DFT results

Crystal & Symmetry & Case & Functional & E_form [eV] \\
\hline
InNbTeO5(TeO3) & Pca21, orthorhombic & neutral vacancy on the In sublattice (V_In), In-rich conditions & r²SCAN & 7.75 \\
Zn2Ge3O8 & C2/m & neutral O vacancy, site 4i at 0.1 0 0.37, O-rich & r²SCAN & 4.77 \\
Ba2AgZn4Ga3 & P-4m2, tetragonal & neutral vacancy on the Ag sublattice (V_Ag), Ag-rich conditions & r²SCAN & 0.55 \\
BaBiO(BO3) & Pnma & neutral Bi vacancy, Bi-rich & r²SCAN & 5.54 \\